Calculated properties

Li2Mg2In (space group I4/m, #87) | r2SCAN, from the optical spectrum | ω_p,intra 4.83 eV